{"formula": "Ti3Cu2", "sg": "I4/mmm, No. 139", "xc": "PET-OMat-S (machine-learned potential)", "lowest zone-center optical phonon frequency (negative if imaginary) [cm-1]": 149.0}